First-principles data

wurtzite AlN with 4.17% B on the cation sublattice, stress-free, one quasi-random Al46B2N48 cell by HSE06 (remark: the same calculation in r2SCAN+rVV10 missed its lab check) => optical permittivity perpendicular to c 4.17, optical permittivity along c 4.34
wurtzite AlN with 50% In on the cation sublattice, stress-free, one quasi-random Al24In24N48 cell by r2SCAN (remark: the same calculation in r2SCAN+rVV10 missed its lab check) => optical permittivity perpendicular to c 5.49, optical permittivity along c 5.73
wurtzite GaN with 4.17% B on the cation sublattice, (0001) film at -3% biaxial strain, one quasi-random Ga46B2N48 cell by r2SCAN (remark: the same calculation in r2SCAN+rVV10 missed its lab check) => optical permittivity perpendicular to c 5.16, optical permittivity along c 5.60
wurtzite GaN with 16.7% Y on the cation sublattice, (0001) film at +1% biaxial strain, one quasi-random Ga40Y8N48 cell by PBEsol (remark: the same calculation in r2SCAN+rVV10 missed its lab check) => optical permittivity perpendicular to c 6.34, optical permittivity along c 6.43
Mg-Si co-doped wurtzite AlN with 12.5% Mg and 12.5% Si on the cation sites, stress-free, one quasi-random Al36Mg6Si6N48 cell by r2SCAN (remark: the same calculation in r2SCAN+rVV10 missed its lab check) => optical permittivity perpendicular to c 4.22, optical permittivity along c 4.41
cation-deficient wurtzite Al0.67Sc0.33N with 2.08% of cation sites vacant to compensate Si on 6.25% of cation sites, stress-free, one quasi-random Al28Sc16Si3N48 cell by PBEsol (remark: the same calculation in r2SCAN+rVV10 missed its lab check) => optical permittivity perpendicular to c 5.43, optical permittivity along c 5.71
wurtzite Al0.67Sc0.33N with 8.33% Y on the cation sublattice, stress-free, one quasi-random Al28Sc16Y4N48 cell by HSE06 (remark: the same calculation in r2SCAN+rVV10 missed its lab check) => optical permittivity perpendicular to c 4.93, optical permittivity along c 5.11
wurtzite GaN with Ca on 12.5% of the cation sites and Sn on 12.5% of the cation sites, stress-free, one quasi-random Ga36Ca6Sn6N48 cell by r2SCAN (remark: the same calculation in r2SCAN+rVV10 missed its lab check) => optical permittivity perpendicular to c 5.88, optical permittivity along c 6.04
Ca-Sn co-doped wurtzite GaN with 25% Ca and 25% Sn on the cation sites, stress-free, one quasi-random Ga24Ca12Sn12N48 cell by r²SCAN+rVV10 (remark: this method missed its lab check; the gap is narrow, which makes responses unsure) => optical permittivity perpendicular to c 6.30, optical permittivity along c 6.55
Al0.83Sc0.17N (wurtzite, compensated vacancies, cation sites 4.17% vacant, N sites 4.17% vacant), stress-free, one quasi-random Al38Sc8N46 cell by PBEsol (remark: the same calculation in r2SCAN+rVV10 missed its lab check) => optical permittivity perpendicular to c 5.20, optical permittivity along c 5.35
wurtzite GaN with 33.3% La on the cation sublattice, (0001) film at -3% biaxial strain, one quasi-random Ga32La16N48 cell by r2SCAN (remark: the same calculation in r2SCAN+rVV10 missed its lab check) => optical permittivity perpendicular to c 6.77, optical permittivity along c 6.98
Zn-Ta co-doped wurtzite AlN with 8.33% Zn and 4.17% Ta on the cation sites, stress-free, one quasi-random Al42Zn4Ta2N48 cell by HSE06 (remark: the same calculation in r2SCAN+rVV10 missed its lab check) => optical permittivity perpendicular to c 4.39, optical permittivity along c 4.57
Mg-doped wurtzite GaN with 12.5% cation substitution and compensating N vacancies on 4.17% of N sites, stress-free, one quasi-random Ga42Mg6N46 cell by HSE06 (remark: the same calculation in r2SCAN+rVV10 missed its lab check) => optical permittivity perpendicular to c 5.16, optical permittivity along c 5.26
Li-Ti co-doped wurtzite AlN with 2.08% Li and 4.17% Ti on the cation sites, stress-free, one quasi-random Al45Ti2LiN48 cell by LDA (remark: the same calculation in r2SCAN+rVV10 missed its lab check) => optical permittivity perpendicular to c 4.67, optical permittivity along c 4.96
wurtzite Al0.67Sc0.33N with 8.33% B on the cation sublattice, stress-free, one quasi-random Al28Sc16B4N48 cell by r²SCAN+rVV10 (remark: this method missed its lab check) => optical permittivity perpendicular to c 5.12, optical permittivity along c 5.35
Mg-Hf co-doped wurtzite AlN with 16.7% Mg and 16.7% Hf on the cation sites, (0001) film at -1% biaxial strain, one quasi-random Al32Mg8Hf8N48 cell by PBEsol (remark: the same calculation in r2SCAN+rVV10 missed its lab check) => optical permittivity perpendicular to c 5.20, optical permittivity along c 5.49
wurtzite GaN with 8.33% Gd on the cation sublattice, (0001) film at -2% biaxial strain, one quasi-random Ga44Gd4N48 cell by LDA (remark: the same calculation in r2SCAN+rVV10 missed its lab check) => optical permittivity perpendicular to c 5.85, optical permittivity along c 6.15
wurtzite-structure AlN with an overall cation-site B fraction of 8.33% and the dopants placed only in every other basal plane, stress-free, Al44B4N48 cell by r²SCAN+rVV10 (remark: this method missed its lab check) => optical permittivity perpendicular to c 4.27, optical permittivity along c 4.44
wurtzite Al0.67Sc0.33N with 8.33% La on the cation sublattice, (0001) film at 0% biaxial strain, one quasi-random Al28Sc16La4N48 cell by LDA (remark: the same calculation in r2SCAN+rVV10 missed its lab check) => optical permittivity perpendicular to c 5.96, optical permittivity along c 6.11
Na-In co-doped wurtzite ZnO with 4.17% Na and 4.17% In on the cation sites, stress-free, one quasi-random Zn44Na2In2O48 cell by PBEsol (remark: the same calculation in r2SCAN+rVV10 missed its lab check) => optical permittivity perpendicular to c 5.34, optical permittivity along c 5.36
wurtzite ZnO with Li on 25% of the cation sites and Ga on 25% of the cation sites, stress-free, one quasi-random Zn24Li12Ga12O48 cell by LDA (remark: the same calculation in r2SCAN+rVV10 missed its lab check) => optical permittivity perpendicular to c 4.27, optical permittivity along c 4.36
wurtzite Al0.67Sc0.33N doped with O (12.5% of anion sites), charge-compensated by cation vacancies (4.17% of cation sites), stress-free, one quasi-random Al30Sc16N42O6 cell by r²SCAN+rVV10 (remark: this method missed its lab check) => optical permittivity perpendicular to c 4.73, optical permittivity along c 4.88
Sr-Si co-doped wurtzite AlN with 12.5% Sr and 12.5% Si on the cation sites, stress-free, one quasi-random Al36Sr6Si6N48 cell by PBEsol (remark: the same calculation in r2SCAN+rVV10 missed its lab check) => optical permittivity perpendicular to c 5.03, optical permittivity along c 5.12
wurtzite GaN with 25% Sc on the cation sublattice, (0001) film at -3% biaxial strain, one quasi-random Ga36Sc12N48 cell by PBEsol (remark: the same calculation in r2SCAN+rVV10 missed its lab check) => optical permittivity perpendicular to c 6.04, optical permittivity along c 6.33
wurtzite-structure GaN, stress-free by r²SCAN+rVV10 (remark: this method missed its lab check) => optical permittivity perpendicular to c 5.38, optical permittivity along c 5.54
Zn-Hf co-doped wurtzite GaN with 25% Zn and 25% Hf on the cation sites, stress-free, one quasi-random Ga24Zn12Hf12N48 cell by r2SCAN (remark: the same calculation in r2SCAN+rVV10 missed its lab check) => optical permittivity perpendicular to c 6.07, optical permittivity along c 6.25
Mg-Nb co-doped wurtzite GaN with 25% Mg and 12.5% Nb on the cation sites, stress-free, one quasi-random Ga30Mg12Nb6N48 cell by r²SCAN+rVV10 (remark: this method missed its lab check) => optical permittivity perpendicular to c 5.73, optical permittivity along c 5.99
wurtzite Al0.67Sc0.33N with 4.17% of the anions replaced by P, stress-free, one quasi-random Al32Sc16P2N46 cell by HSE06 (remark: the same calculation in r2SCAN+rVV10 missed its lab check) => optical permittivity perpendicular to c 4.92, optical permittivity along c 5.24
cation-deficient wurtzite AlN with 2.08% of cation sites vacant to compensate Si on 6.25% of cation sites, (0001) film at 0% biaxial strain, one quasi-random Al44Si3N48 cell by r²SCAN+rVV10 (remark: this method missed its lab check) => optical permittivity perpendicular to c 4.20, optical permittivity along c 4.39
wurtzite GaN with Zn on 6.25% of the cation sites and Mo on 2.08% of the cation sites, stress-free, one quasi-random Ga44Zn3MoN48 cell by r2SCAN (remark: the same calculation in r2SCAN+rVV10 missed its lab check) => optical permittivity perpendicular to c 5.68, optical permittivity along c 5.92
Mg-Si co-doped wurtzite AlN with 8.33% Mg and 8.33% Si on the cation sites, (0001) film at -1% biaxial strain, one quasi-random Al40Mg4Si4N48 cell by r²SCAN+rVV10 (remark: this method missed its lab check) => optical permittivity perpendicular to c 4.19, optical permittivity along c 4.41
Al0.75Sc0.25N (wurtzite, compensated vacancies, cation sites 2.08% vacant, N sites 2.08% vacant), stress-free, one quasi-random Al35Sc12N47 cell by r²SCAN+rVV10 (remark: this method missed its lab check) => optical permittivity perpendicular to c 4.83, optical permittivity along c 5.11